Simulation summary

Compound, Space group, Case, Functional, Result
SrMg2O3, Immm, -, MACE-MPA-0 (machine-learned potential), formation energy -2.79 eV/atom
ZnMn2SnO6, R3, no spin, HSE, calculated electronic band gap 1.59 eV